Calculated properties

hydrolysis of Si(OH)3-OSi(CH3)3 at the Si-O bond by H2O in water (cluster model of a silylated oxide or low-k film), 3 further explicit waters, in pure water, an alternative to the lowest path found, associative path by ωB97M-V/C-PCM//B3LYP-D4 (remark: this method missed its lab check) -> Gibbs free energy barrier at 25 °C (largest rise from the reactants or any preceding minimum) 114.6 kJ/mol